DFT results

## TaPtSe5 (No. 63)
r2SCAN+rVV10 results
DOS at EF: 0.20 per eV per atom